We ran r²SCAN+rVV10 on Ba4HgI5 (Immm) and found that its total magnetic moment per atom is 0.0 μB/atom.